Computed values

CsRb2I2 (P-3m1) / rev-vdW-DF2 / net magnetic moment: 0.00 μB/atom